Cu2P [No. 225] by r2SCAN+D3(BJ) -> density of states within about 0.2 eV of the Fermi level 0.374 states/eV per atom, mean Fermi velocity 8.061 10⁵ m/s
MoCr4(100) surface [No. 87], 6.5 Å thin film by MS0 -> density of states within about 0.2 eV of the Fermi level 1.069 states/eV per atom